Formula	Space group	Functional	Result
SrVTeO6	P-31c	r²SCAN shifted to the HSE06 gap	long-wavelength refractive index 1.92; high-frequency relative permittivity 3.67; n at 589 nm 1.97; long-wavelength birefringence 0.132; birefringence Δn at 589 nm 0.165; Abbe value 21
C13H12ClNO	P-1	r²SCAN+rVV10 shifted to the HSE06 gap	long-wavelength refractive index 1.78; high-frequency relative permittivity 3.19; n at 589 nm 1.83; long-wavelength birefringence 0.306; birefringence Δn at 589 nm 0.346; Abbe value 23
CaLa2CoO6	P21/c	r²SCAN+U shifted to the HSE06 gap	long-wavelength refractive index 2.25; high-frequency relative permittivity 5.05; n at 589 nm 2.36; long-wavelength birefringence 0.033; birefringence Δn at 589 nm 0.037; Abbe value 13
Mg5FeO6	C2/m	r²SCAN+U shifted to the HSE06 gap	long-wavelength refractive index 1.78; high-frequency relative permittivity 3.16; n at 589 nm 1.80; long-wavelength birefringence 0.011; birefringence Δn at 589 nm 0.012; Abbe value 48
SrV2O5	Pmmn	r²SCAN+U shifted to the HSE06 gap	long-wavelength refractive index 1.98; high-frequency relative permittivity 3.91; n at 589 nm 2.03; long-wavelength birefringence 0.142; birefringence Δn at 589 nm 0.135; Abbe value 24
LiH2At	Cmcm	r²SCAN shifted to the HSE06 gap + SOC	long-wavelength refractive index 1.86; high-frequency relative permittivity 3.45; n at 589 nm 1.92; long-wavelength birefringence 0.064; birefringence Δn at 589 nm 0.070; Abbe value 19
PbCdZnO4	Imma	r²SCAN shifted to the HSE06 gap	long-wavelength refractive index 2.22; high-frequency relative permittivity 4.92; n at 589 nm 2.48; long-wavelength birefringence 0.072; birefringence Δn at 589 nm 0.180; energy at which direct absorption first reaches 1 per micrometre 2.02 eV
Cs4Fe2S5	P-1	r²SCAN+rVV10 shifted to the HSE06 gap	long-wavelength refractive index 2.08; high-frequency relative permittivity 4.32; n at 589 nm 2.22; long-wavelength birefringence 0.191; birefringence Δn at 589 nm 0.262; energy at which direct absorption first reaches 1 per micrometre 2.59 eV